formula, space group, system, expt., functional, remark, result
CaC6, P63/mmc, -, "CaC6 (R-3m): band gap 0 eV (a metal, no gap)", r2SCAN, -, calculated band gap 0.00 eV
BiGa3InNa3KSb15, "Pm, No. 6", -, -, r²SCAN+rVV10, -, net magnetization 0.00 μB/atom
CdSb2I2, "R-3m, No. 166", -, -, r²SCAN+D4, -, ΔEf -0.39 eV atom⁻¹
Ti5Sc12N18, "P-1, No. 2", -, -, r2SCAN, -, minimum plasma frequency over all directions 2.56 eV; highest Drude plasma frequency along any direction 3.12 eV; a-axis plasma frequency 3.06 eV; plasma frequency ωp along b 2.63 eV; c-axis plasma frequency 2.78 eV; vF (rms) 5.08 10⁵ m/s
SrAs2, P21/c, -, -, r²SCAN+rVV10, -, ρ 4.83 g/cm³; energy above the lowest-energy combination of other phases 31 meV atom⁻¹; cohesive energy Ec 3.60 eV atom⁻¹
Rh3HoB2, "P6/mmm, No. 191", -, -, r2SCAN, -, phonon-limited resistivity along the most conductive direction at 300 K 15.58 micro-ohm cm; resistivity anisotropy ρ_max/ρ_min 5.25; ρph(77 K) from Ziman's formula with r2SCAN 6.36 micro-ohm cm; temperature coefficient of the phonon-limited resistivity at 300 K in r2SCAN 0.365 % per K; Drude relaxation time at 300 K (r2SCAN) 5.9 fs; ħω_p (r²SCAN) 4.97 eV
PbLi2SiTe4, "I-42m, No. 121", (301) surface plane, -, r²SCAN+rVV10, perhaps lowered by a distortion, surface energy σ 0.40 J m⁻²
CaHgO2, R-3m, "temperature: 300, grain: 20", -, "Boltzmann equation in PET-MAD, on a structure that the potential relaxed and DFT didn't", -, "directionally averaged lattice contribution to the thermal conductivity at 300 K (MLFF + BTE) 13.56 W/(m·K); MLIP-BTE lattice thermal conductivity κL in the best-conducting direction at 300 K 16.57 W/(m·K); smallest eigenvalue of κ_lat (ML potential, phonon BTE, T = 300 K) 12.05 W/(m·K); κL anisotropy (max/min) at 300 K from the phonon BTE with an ML potential 1.37; direction-averaged LTC in the isotopically pure limit at 300 K (MLP-based phonon BTE) 13.77 W/(m·K); mean ratio of phonon linewidth to phonon frequency at 300 K from the Boltzmann equation with MLIP force constants 2.26 %"
TiMg2H6, "P-3m1, No. 164", -, -, r2SCAN, -, bulk elastic modulus 31 GPa
Zn8MgCa5O2N8, "R-3m, No. 166", -, -, "Meep, on r²SCAN with the gap of HSE06", -, wire-grid extinction ratio (ER) at λ = 193 nm 40.1 dB
HfOsAs, P31m, -, -, r²SCAN+rVV10, -, ρ 15.21 g/cm³; energy above the lowest-energy combination of other phases 141 meV atom⁻¹; cohesive energy Ec 6.76 eV atom⁻¹; electronic DOS g(EF) 0.51 per eV per atom
Al4Co2O9, "P-3, No. 147", -, -, Boltzmann equation in r²SCAN, -, "r2SCAN BTE coherent share of κ_lat at 300 K 2.00 %; lattice thermal conductivity anisotropy ratio κ_max/κ_min at 300 K (BTE, r2SCAN) 1.03; κ_lat along the lowest-conductivity axis (T = 300 K, r²SCAN) 31.6 W/(m·K); mean relative spectral width of the phonon modes at 300 K from Boltzmann transport theory at the r²SCAN level 0.50 %; average κL at 300 K (BTE, r2SCAN) 32.24 W/(m·K)"
In3AsSe, "R3m, No. 160", -, -, r2SCAN, -, mean atomic volume 25.2 Å³/atom
beryllium polonide (BePo), "P6_3mc, No. 186", -, -, HSE06, -, calculated band gap 2.39 eV
Ge5As4P25, C2, -, -, r²SCAN+rVV10, -, net magnetization 0.00 μB/atom
Li2GeAs2, "Fdd2, No. 43", (110) surface plane, -, r²SCAN+rVV10, perhaps lowered by a distortion, surface energy σ 0.78 J m⁻²
Al3LaNaSi5, "P3m1, No. 156", -, -, r2SCAN, -, ΔEf -0.19 eV atom⁻¹
Pd8Te, "I4/mmm, No. 139", -, -, r2SCAN, -, bulk elastic modulus 170 GPa
iron diboride (FeB2), "P6/mmm, No. 191", -, -, "r²SCAN, Reuss's bound at 300 K", -, bulk modulus (Reuss bound) at 300 K calculated with r²SCAN 192.1 GPa
SrSc4O6, C2/m, -, -, r2SCAN, -, 633 nm reflectivity contrast between light polarizations 12 points; mean interband contribution to Im ε between 800 and 2500 nm 9.9; average C_abs/V of a small sphere in water (λ = 700–1350 nm) 24.0 μm² per μm³; average C_abs/V of a small sphere in water (λ = 400–700 nm) 27.3 μm² per μm³
InWO4, Pmn21, -, -, r2SCAN, -, ΔEf -2.04 eV atom⁻¹
BaPbHf2B4O12, "R-3, No. 148", -, -, r2SCAN, -, bulk elastic modulus 108 GPa
Co3YO6, "C2/c, No. 15", -, -, HSE06, -, calculated band gap 4.18 eV
CuGd2CsS4, "Cmcm, No. 63", (001) surface plane, -, r²SCAN+rVV10, -, surface energy σ 0.61 J m⁻²
Pd8YCa7, "Pm-3m, No. 221", -, -, "phonons alone in PBEsol, at 300 K", -, electron mean free path at 300 K 25.8 nm
AlZnCu4, "Amm2, No. 38", -, -, r2SCAN, -, mean atomic volume 12.2 Å³/atom
CaV2O4, P21/c, "double counting: following, bands: pbesol, kelvin: 600", "CaV2O4 (Pnma): optical gap 0.07 eV (onset of optical conductivity, optical conductivity from reflectivity)", "PBEsol+DMFT at 600 K, paramagnetic", -, gap in the paramagnetic DMFT spectral function 0.8 eV; maximum persistent local magnetic moment along one axis in the paramagnetic state (DMFT) 1.90 Bohr magnetons; max. local √⟨m_z²⟩ (DMFT) 2.15 Bohr magnetons
Sb2As, P-3m1, -, -, r²SCAN+rVV10, -, mean atomic volume 25.7 Å³/atom
Na5C4S2, Immm, (001) surface, -, r2SCAN, -, surface energy σ 0.20 J m⁻²
Ba2C6N, "P-3m1, No. 164", -, -, r2SCAN, -, net magnetization 0.00 μB/atom
AlFe8, "I4/mmm, No. 139", -, -, r2SCAN, -, mean atomic volume 11.9 Å³/atom
KUS3, Pnma, -, -, HSE06, -, calculated band gap 1.75 eV